DFT (PBEsol) gives Sc₂SnSe (Cmcm) an electronic density of states near the Fermi level (within about 0.2 eV) of 0.515 states/eV per atom. r2SCAN meta-GGA predicts that Ba₂GaO₄ (I4/mmm) has an electronic density of states near the Fermi level (within about 0.2 eV) of 1.263 states/eV per atom. DFT-LDA predicts that Pt₅Al₆ (Immm) (remark: doubtful: it includes the strain energy of another functional's geometry) has a formation enthalpy of -0.95 eV/atom. r²SCAN+rVV10 gives IrSi₄O₁₀ (P4/ncc) (remark: doubtful) an electron effective mass of 5.27 m_0.